Formula; Space group; Case; Functional; Remark; Result; observed
LuCuSi; P63/mmc; -; N12; -; DOS near EF (about ±0.2 eV) 0.352 states/eV per atom; -
SrZnSi; P6_3/mmc, hexagonal; -; DFT (r2SCAN); -; "lattice constant a 4.274 Å; lattice parameter c 9.039 Å"; a = 4.3, c = 9.02 Å (Ni2In type, X-ray diffraction)
V2HfTa2C5; R3m, rhombohedral; neutral Vac_C (next to 6 Ta), supercell of 40 atoms; r2SCAN+SOC; -; DOS near EF (about ±0.4 eV) 0.369 states/eV per atom; -
Y4ScAu5; P4/mmm, tetragonal; (110) surface plane, 9.9 Å thick film; vdW-DF3-opt2; -; work function φ 3.67 eV; -
Ga3Al2As4Sb; Cm; neutral Al vacancy (site 1 of 2), 30-atom cell; DFT (r2SCAN); doubtful: the moment doesn't fit the electron count, so bands are partly filled on this k-mesh; "computed largest Eg near the Fermi energy 0.938 eV; computed gap between the highest occupied and lowest unoccupied levels 0.000 eV"; -
Ca3InO; Pm-3m, cubic; neutral V_O, 35-atom supercell, referenced to the pure elements; DFT (r2SCAN); -; formation enthalpy 6.69 eV; -
Pt2Al3; P-3m1, trigonal; Ta_Pt, on 1 of 18 sublattice sites; DFT-PBEsol; -; substitution energy 4.75 eV; -
Zr2MoRh; Fm-3m, cubic; (110) surface plane, 9.2 Å thick film; rev-vdW-DF2; -; work function φ 4.39 eV; -
CaPd6As4; P-6m2, hexagonal; Si_As (9-fold site), on 1 of 12 sublattice sites; DFT (r2SCAN); -; substitution energy -0.86 eV; -
MgLa2Ni4Sb3; P-4m2, tetragonal; neutral V_Sb (4-fold site), 30-atom supercell, referenced to the pure elements; DFT-PBEsol; -; formation enthalpy 3.88 eV; -
Pt7Ag5; Cm, monoclinic; Fe_Pt (site 5 of 7), on 1 of 21 sublattice sites; DFT-PBEsol; -; "DOS near EF (about ±0.4 eV) 0.814 states/eV per atom; spin polarization near the Fermi level -4.98 %; largest single-site spin moment (m_max) 3.238 Bohr magnetons"; -
Mn3CoIr2Si6; C2/m, monoclinic; -; BEEF-vdW; -; ΔEf -0.41 eV atom⁻¹; -